First-principles data

Task: estimate the r2SCAN+U result for MnTi2GeO6 in R3 (at 300 K).
Answer: single-grain lattice thermal conductivity κl (a axis, 100 nm grain) 2.2 W/m-K, b-axis κph within one 100 nm crystallite 2.2 W/m-K and lattice thermal conductivity along the c axis within a single 100 nm grain 0.93 W/m-K

Task: estimate the DFT-r2SCAN result for AsCrMn in P4/nmm.
Answer: linear strain along a (%) per 1% increase in volume 0.42 and percent change in lattice parameter c per 1% change in volume 0.15

Task: estimate the DFT-r2SCAN result for quartz-type BPO4 in P3121.
Answer: electron Fröhlich coupling constant 1.50, electron polaron binding energy 202 meV, polaron mass for electrons 0.74 m0, hole Fröhlich coupling constant 4.14 and average LO phonon energy 132 meV

Q: What does DFT-r2SCAN give for PSY2 in R-3m?
A: The free-carrier plasma frequency is 5.2 eV, the Fermi-surface rms of the electron group velocity is 0.85 ×10⁶ m/s, the ω_log is 21 meV, the λ-weighted rms phonon frequency √⟨ω²⟩ is 25 meV, the electron-phonon coupling constant λ times mean square phonon energy is 180 meV² and the phonon energy at which the cumulative electron-phonon coupling λ(ω) reaches half its total is 19 meV.

Q: What does r2SCAN+U give for tungsten dioxide in Fm-3m?
A: The W–O nearest-neighbor distance is 2.15 Å.

Q: What does DFT-r2SCAN give for TlPd3O4 in Fm-3m?
A: The highest lattice vibrational frequency is 626 cm⁻¹, the maximum ωLO(Γ) is 626 cm⁻¹, the mean phonon frequency is 337 cm⁻¹, the first-moment Debye temperature is 646 K, the max. phononic bandgap width is 72 cm⁻¹ and the phonon zero-point energy EZP is 62.6 meV/atom.

Task: estimate the DFT-r2SCAN result for TaSi2 in I4/mmm.
Answer: maximum phonon energy 45 meV

Q: What does r2SCAN+rVV10 give for Ac2NI2Cl in Ibam?
A: The Ac RMS displacement per axis at 298 K is 0.095 Å, the N RMS displacement per axis at 298 K is 0.096 Å, the I RMS displacement per axis at 298 K is 0.125 Å and the Cl RMS displacement per axis at 298 K is 0.110 Å.